{"formula": "Sn2Ru", "sg": "#140", "case": "-1% biaxial strain in the (110) plane", "xc": "GGA-PBEsol", "remark": "without LO-TO splitting", "ω_max(Γ) [cm⁻¹]": 244}